First-principles data

hexagonal BN(0001)/WC(112̄0); r2SCAN+rVV10 (remark: an idealized interface; this method failed its lab check); inverse interface capacitance with frozen ions: -2.9 m²/F; added equivalent oxide thickness with frozen ions: -1.0 Å
LaOCl(001)/Rh(100); r2SCAN+rVV10 (remark: an idealized interface; this method failed its lab check); inverse interface capacitance with frozen ions: -2.0 m²/F; added equivalent oxide thickness with frozen ions: -0.7 Å
P63/mmc BN(0001) on Fm-3m Pt(111); r2SCAN+rVV10 (remark: an idealized interface; this method failed its lab check); inverse interface capacitance with frozen ions: -0.2 m²/F; added equivalent oxide thickness with frozen ions: -0.1 Å
P-3m1 Mg(OH)2(0001) on I4/mmm WSi2(001); r2SCAN+rVV10 (remark: an idealized interface; this method failed its lab check); inverse interface capacitance with frozen ions: 3.1 m²/F; added equivalent oxide thickness with frozen ions: 1.1 Å
SiO₂(001) (P4₁2₁2)/Ni(100); r2SCAN+rVV10 (remark: an idealized interface; this method failed its lab check); inverse interface capacitance with frozen ions: -3.1 m²/F; added equivalent oxide thickness with frozen ions: -1.1 Å
Pnma CaZrO3(010) on Fm-3m VN(100); r2SCAN+rVV10 (remark: an idealized interface; this method failed its lab check); inverse interface capacitance with frozen ions: 0.5 m²/F; added equivalent oxide thickness with frozen ions: 0.2 Å
BeO(101̄0)/Al(100); r2SCAN+rVV10 (remark: an idealized interface; this method failed its lab check); inverse interface capacitance with frozen ions: 0.0 m²/F; added equivalent oxide thickness with frozen ions: 0.0 Å
trigonal SiO₂(101̄0)/Rh(111); r2SCAN+rVV10 (remark: an idealized interface; this method failed its lab check); inverse interface capacitance with frozen ions: -3.3 m²/F; added equivalent oxide thickness with frozen ions: -1.2 Å
ZrSiO₄(110)/TiN(100); r2SCAN+rVV10 (remark: an idealized interface; this method failed its lab check); inverse interface capacitance with frozen ions: -2.1 m²/F; added equivalent oxide thickness with frozen ions: -0.7 Å
P63/m Si3N4(0001) on Fm-3m Pd(111); r2SCAN+rVV10 (remark: an idealized interface; this method failed its lab check); inverse interface capacitance with frozen ions: -2.4 m²/F; added equivalent oxide thickness with frozen ions: -0.8 Å
epitaxial Ba₀.₇₅Sr₀.₂₅O/Si(001), with 4 added O atoms; r2SCAN+rVV10 (remark: an idealized interface; not checked against measurements); inverse interface capacitance with frozen ions: 7.5 m²/F; added equivalent oxide thickness with frozen ions: 2.6 Å
Y₂SiO₅(201̄)/Nb(110); r2SCAN+rVV10 (remark: an idealized interface; this method failed its lab check); inverse interface capacitance with frozen ions: -1.2 m²/F; added equivalent oxide thickness with frozen ions: -0.4 Å
cubic ZrO₂(111)/ML ZrS₂; r2SCAN+rVV10 (remark: an idealized interface; this method failed its lab check); inverse interface capacitance with frozen ions: 6.3 m²/F; added equivalent oxide thickness with frozen ions: 2.2 Å
TiO₂(100) (P4₂/mnm)/RuO₂(100); r2SCAN+rVV10 (remark: an idealized interface; this method failed its lab check); inverse interface capacitance with frozen ions: 0.3 m²/F; added equivalent oxide thickness with frozen ions: 0.1 Å
YF₃(010)/body-centered cubic W(110); r2SCAN+rVV10 (remark: an idealized interface; this method failed its lab check); inverse interface capacitance with frozen ions: -0.1 m²/F; added equivalent oxide thickness with frozen ions: 0.0 Å
Pca21 ZrO2(210) on P4/mmm TiAl(101); r2SCAN+rVV10 (remark: an idealized interface; this method failed its lab check); inverse interface capacitance with frozen ions: -1.6 m²/F; added equivalent oxide thickness with frozen ions: -0.5 Å
cubic HfO₂(110) (distorted by relaxation)/TiN(100); r2SCAN+rVV10 (remark: an idealized interface; this method failed its lab check); inverse interface capacitance with frozen ions: 2.2 m²/F; added equivalent oxide thickness with frozen ions: 0.8 Å
La₂Si₂O₇(001)/Ru(101̄0); r2SCAN+rVV10 (remark: an idealized interface; this method failed its lab check); inverse interface capacitance with frozen ions: 2.2 m²/F; added equivalent oxide thickness with frozen ions: 0.8 Å
t-HfO₂(001)/Ni(100); r2SCAN+rVV10 (remark: an idealized interface; this method failed its lab check); inverse interface capacitance with frozen ions: -0.3 m²/F; added equivalent oxide thickness with frozen ions: -0.1 Å
cubic ZrO₂(110) (distorted by relaxation)/TiC(100); r2SCAN+rVV10 (remark: an idealized interface; this method failed its lab check); inverse interface capacitance with frozen ions: 3.3 m²/F; added equivalent oxide thickness with frozen ions: 1.1 Å
MgAl₂O₄(100)/Ir(100); r2SCAN+rVV10 (remark: an idealized interface; this method failed its lab check); inverse interface capacitance with frozen ions: 0.8 m²/F; added equivalent oxide thickness with frozen ions: 0.3 Å
TiO₂(112) (I4₁/amd)/ML WS₂; r2SCAN+rVV10 (remark: carriers leaked into the film; an idealized interface; this method failed its lab check); inverse interface capacitance with frozen ions: 14.6 m²/F; added equivalent oxide thickness with frozen ions: 5.0 Å
monoclinic Al₂O₃(100)/Rh(110); r2SCAN+rVV10 (remark: an idealized interface; this method failed its lab check); inverse interface capacitance with frozen ions: 0.2 m²/F; added equivalent oxide thickness with frozen ions: 0.1 Å
triclinic HfZrO₄(101)/Ag(110); r2SCAN+rVV10 (remark: an idealized interface; this method failed its lab check); inverse interface capacitance with frozen ions: 2.1 m²/F; added equivalent oxide thickness with frozen ions: 0.7 Å
MgF₂(101)/Fe(110); r2SCAN+rVV10 (remark: an idealized interface; this method failed its lab check); inverse interface capacitance with frozen ions: -0.2 m²/F; added equivalent oxide thickness with frozen ions: -0.1 Å
LaOF(001)/TiN(100); r2SCAN+rVV10 (remark: an idealized interface; this method failed its lab check); inverse interface capacitance with frozen ions: -0.7 m²/F; added equivalent oxide thickness with frozen ions: -0.2 Å
cubic LaAlO₃(110) (distorted by relaxation)/Pd(110); r2SCAN+rVV10 (remark: an idealized interface; this method failed its lab check); inverse interface capacitance with frozen ions: 0.4 m²/F; added equivalent oxide thickness with frozen ions: 0.1 Å
trigonal La₂O₃(0001)/hexagonal Co(0001); r2SCAN+rVV10 (remark: an idealized interface; this method failed its lab check); inverse interface capacitance with frozen ions: -1.4 m²/F; added equivalent oxide thickness with frozen ions: -0.5 Å
orthorhombic SrZrO₃(010)/Al(100); r2SCAN+rVV10 (remark: an idealized interface; this method failed its lab check); inverse interface capacitance with frozen ions: -2.4 m²/F; added equivalent oxide thickness with frozen ions: -0.8 Å
polar orthorhombic ZrO₂(110)/Pd(111); r2SCAN+rVV10 (remark: an idealized interface; this method failed its lab check); inverse interface capacitance with frozen ions: -0.2 m²/F; added equivalent oxide thickness with frozen ions: -0.1 Å
LaOF(100)/NiAl(110); r2SCAN+rVV10 (remark: an idealized interface; this method failed its lab check); inverse interface capacitance with frozen ions: 0.9 m²/F; added equivalent oxide thickness with frozen ions: 0.3 Å
YScO₃(100)/Pd(110); r2SCAN+rVV10 (remark: an idealized interface; this method failed its lab check); inverse interface capacitance with frozen ions: 0.1 m²/F; added equivalent oxide thickness with frozen ions: 0.0 Å